Simulation summary

compound  space group  functional  remark  E$_f$ [eV atom⁻¹]
Ti8Mn4BeOs3  Pm-3m  DFT (PBEsol)  doubtful: it includes the strain energy of another functional's geometry  -0.4
Sb$_4$Se$_3$Te$_3$  Pm  PBE+D3(BJ)  -  -0.2
SnPbSTe  R3m  DFT (r2SCAN)  -  -0.4
Mg$_3$CuAg$_4$  C222  PET-OMAD-S (machine-learned potential)  -  -0.1
Y$_2$Sc$_3$In$_3$N$_8$  Cmm2  optB88-vdW  doubtful: it includes the strain energy of another functional's geometry  -1.2
Mg$_6$Sb$_2$PAs  C2/m  DFT (PBE)  doubtful: it includes the strain energy of another functional's geometry  -0.3
Ge$_2$BiSbTe$_5$  Cm  DFT (PBE)  doubtful: it includes the strain energy of another functional's geometry  -0.1
Ca3Ag3As2P  P-62m  DFT (PBE)  -  -0.8